DFT results

Crystal  System  Theory  Remark  Result
lanthanum at the Σ5 (210)[001] symmetric tilt grain boundary in bcc molybdenum  one solute atom per 0.89 nm²  r²SCAN  only its sign was checked against measurements  Rice-Wang embrittlement energy per solute atom, signed negative for embrittlers and positive for cohesion enhancers, solute not redistributed after cleavage -1.96 eV; solute-induced change in work of separation, without solute migration to a more stable surface site -0.35 J m-2
V at the Σ5 (210)[001] symmetric tilt grain boundary in fcc Cu  one solute atom per 0.86 nm²  r²SCAN  only its sign was checked against measurements  ΔW_sep per solute atom (Rice-Wang), solute at the most stable site of either fracture surface, negative for embrittlement 0.07 eV; work of separation with solute minus that without, per area (solute at the most stable site of either fracture surface) 0.01 J m-2
interfacial In in the Mo(110)/N-TiN(111) coincidence interface (N-terminated TiN)  one solute atom per 0.98 nm², matched at 14:13 surface cells, rotated by 0.8°, TiN strained by 0.2% and -2.7%  r²SCAN  this method missed its lab check; an idealized interface, with no sites tried inside the TiN; the fracture surfaces are metastable  Rice-Wang embrittlement energy per solute atom, signed negative for embrittlers and positive for cohesion enhancers, solute ending up on the Mo fracture surface -2.19 eV; change in work of separation per unit area (solute on the Mo fracture surface) -0.36 J m-2
Si at the Σ19 (116)[1-10] symmetric tilt grain boundary in bcc W  one solute atom per 0.62 nm²  GGA-PBEsol  only its sign in r2SCAN was checked against measurements  Rice-Wang embrittlement energy per solute atom, signed negative for embrittlers and positive for cohesion enhancers, solute not redistributed after cleavage -0.42 eV
V at the (11-22)[1-100] symmetric tilt grain boundary in hcp Ru  one solute atom per 0.95 nm²  r²SCAN  only its sign was checked against measurements; the host has moments that may be an artifact  ΔW_sep per solute atom (Rice-Wang), solute at the most stable site of either fracture surface, negative for embrittlement -0.33 eV; work of separation with solute minus that without, per area (solute at the most stable site of either fracture surface) -0.06 J m-2
interstitial O at the Σ7 (21-30) twin boundary in WC-type TaN  one solute atom per 0.90 nm²  r²SCAN  not checked against measurements; the cut leaves faces that lie above the crystal's plain ones  ΔW_sep per solute atom (Rice-Wang), solute at the most stable site of either fracture surface, negative for embrittlement -1.84 eV; work of separation with solute minus that without, per area (solute at the most stable site of either fracture surface) -0.33 J m-2; surface segregation energy from an interstitial site in bulk TaN, solute at its most stable site on either fracture surface (negative if bound) -5.85 eV
Ag segregant at the coincidence interface between Rh(111) and β-Si3N4(0001)  one solute atom per 1.56 nm², matched at 25:3 surface cells, rotated by 30°, Si3N4 strained by 2% and 2%  RPBE  the same calculation in r2SCAN missed its lab check; an idealized interface, with no sites tried inside the Si3N4; the fracture surfaces are metastable; includes a transfer of charge that parted faces wouldn't have  change in ideal work of separation per segregant atom, Rice-Wang thermodynamic model, segregant on the Si3N4 fracture surface (negative if embrittling) 0.52 eV
Ti substituting for Ru at the Σ7 (321)[-111] symmetric tilt grain boundary in CsCl-type RuAl  one solute atom per 1.00 nm²  GGA-PBEsol  not checked against measurements  Rice-Wang embrittlement energy per solute atom, signed negative for embrittlers and positive for cohesion enhancers, solute not redistributed after cleavage 0.03 eV